Calculated properties

compound, symmetry, system, functional, remark, result
Hg2 Se1 Te3 Zn2, P3m1, -, Stillinger-Weber (force field), -, Hill shear modulus 17.92 GPa; polycrystalline Young's modulus (Hill) 47.92 GPa; c11 75.98 GPa; c12 38.19 GPa; c13 34.37 GPa; c33 75.26 GPa
Cr3 Mo3 P4 Zr1, P-6m2, -, v2-sregTM, -, magnetic moment per atom 0.29 Bohr magnetons per atom
Br1 H2 I3 Y2, P3m1, "Li_i^× defect, vs. pure elements, 32 atoms/cell", DFT-LDA, doubtful: it includes the strain energy of another functional's geometry, E_form 0.31 eV
InAl5N3As3, Cm, "P substituting for As (site 2 of 3), 1 in 9", HSE06 hybrid DFT, doubtful: it includes the strain energy of another functional's geometry, energy of substitution -0.45 eV
(001)-oriented Cr2 V3 surface, I4/mmm, 14.5 Å thick film, GGA-PBEsol, -, E_surf 2.93 J/m^2
S1 Si1 Te1, P2_1/c, -, HSE06+D3, -, cell parameter a 7.606 Å; unit cell dimension b 7.800 Å; unit-cell parameter c 6.711 Å; ρ 3.414 g cm⁻³; average nearest-neighbour interatomic distance 2.255 Å; cell angle beta (conventional cell) 113.4 °
Au3In4Sn2, I-4m2, "(100) surface, 9.3 Å film", HSE06 hybrid DFT, -, calculated E_g 0.00 eV
(001)-oriented Ga1 Mg8 surface, I4/mmm, 4.4 Å thick film, HSE06 hybrid DFT, -, mean density of states in a window of roughly ±0.2 eV centred on E_F 0.645 states/eV per atom
Br2 I4 Sn3, P-3m1, "V_I^× defect (site 2 of 2), periodic cell with 36 atoms", DD-r2SCANH, -, calculated E_LUMO − E_HOMO 0.918 eV; total magnetization of the cell 1 μ_B; largest single-site spin moment (m_max) 0.123 μ_B
In1 Mo1 O4, Cmmm, -, rVV10, doubtful: it includes the strain energy of another functional's geometry, E_form -1.92 eV per atom
VNi, P4/nmm, "neutral Ni vacancy, 32-atom cell", r2SCAN meta-GGA, -, mean outward displacement of first-shell atoms from the defect site -0.037 Å; displacement d_max of the most displaced host atom 0.087 Å
hexagonal TaSi2, -, -, r2SCAN meta-GGA, -, mean density of states in a window of roughly ±0.4 eV centred on E_F 0.286 states/eV per atom
Nb2Co2In, P4/mbm, "(101) surface, 8.4 Å film", r2SCAN meta-GGA, -, mean density of states in a window of roughly ±0.2 eV centred on E_F 0.799 states/eV per atom
Hf1 Mn2 Ti3, P4/mmm, -, r2SCAN meta-GGA, -, E_form -0.03 eV per atom
Co1 La2 O12 Sr2 Te2, R-3, -, r2SCAN meta-GGA, doubtful: two programs disagree under PBEsol, magnetic moment per atom 0.16 Bohr magnetons per atom
(100)-oriented Al1 Ir1 Ni1 Y2 surface, Imm2, 6.2 Å thick film, r2SCAN meta-GGA, -, E_surf 1.49 J/m^2
Al5 As7 In3 P1, Pm, "As_In^× defect (site 2 of 3), vs. pure elements, 32 atoms/cell", DFT-LDA, doubtful: it includes the strain energy of another functional's geometry, E_form 1.64 eV
(010)-oriented Al1 Fe2 Pt3 surface, Cmmm, 11.7 Å thick film, GGA-PBEsol, -, average nearest-neighbour interatomic distance 2.588 Å; film thickness (nucleus to nucleus) 9.877 Å; minimum nearest-neighbour distance 2.540 Å
V2Fe2PtNi3, I4mm, -, MACE-MPA-0 (machine-learned potential), -, volume 12.3 Å^3/atom
SrSe3, P-421m, -, HSE06+BSE, -, median of the energy distribution of optical transitions 4.940 eV
SrNi3Si2, P63/mmc, "neutral Ni vacancy (7-fold site), 36-atom cell, from the pure elements", WC, doubtful: it includes the strain energy of another functional's geometry, E_form 1.45 eV
(10-10)-oriented Ge1 Hf1 Pt1 surface, P-62m, 5.8 Å thick film, r2SCAN meta-GGA, -, E_surf 2.16 J/m^2
HfZrS3Te, Pm, "sheet, 2 layers", TM, doubtful: the gap is so narrow that the bands may be crossed or inverted, calculated E_g 0.08 eV
(110)-oriented Cu4 Rh1 Zn5 surface, P4/mmm, 6.3 Å thick film, HSE06 hybrid DFT, "doubtful: the cells may differ in a second way, such as a distortion that only some of them made, so their differences needn't come from the stated change", vacuum work function 4.63 eV
Na2TlBiI6, R3, -, DFT-LDA, -, calculated largest gap near E_F 2.095 eV; calculated E_LUMO − E_HOMO 2.095 eV
Cs3 O4 Pt1, I4/mmm, "Se_O defect, substituted fraction x = 1/16", DFT-LDA, -, mean density of states in a window of roughly ±0.4 eV centred on E_F 0.958 states/eV per atom
Al5As2Sb3, Cm, -, r2SCAN meta-GGA, -, cell parameter a 13.99 Å; unit cell dimension b 4.227 Å; unit-cell parameter c 10.36 Å
Ga3 In5 S3 Se5, P3m1, "P_S defect (site 1 of 3), substituted fraction x = 1/9", HSE06+D3(BJ), -, calculated largest gap near E_F 0.751 eV; calculated E_LUMO − E_HOMO 0.166 eV; largest single-site spin moment (m_max) 0.302 μ_B
Rh1 Si2 Y2, -, "(100) film, ca. 13 Å thick, in the ordered crystal's own setting, outermost Y sites occupied by Lu", GGA-PBEsol, -, vacuum work function 3.66 eV
SnSi3Ge4, Fmm2, "neutral Sn vacancy, 32-atom cell, from the pure elements", r2SCAN meta-GGA, -, E_form 2.90 eV
Al5 Ga1 N5 P1, R3, -, B1WC, -, median of the energy distribution of optical transitions 8.214 eV
Zr2Ir, I4/mcm, "neutral Ir interstitial, 24-atom cell", GGA-PBEsol, -, mean density of states in a window of roughly ±0.4 eV centred on E_F 0.970 states/eV per atom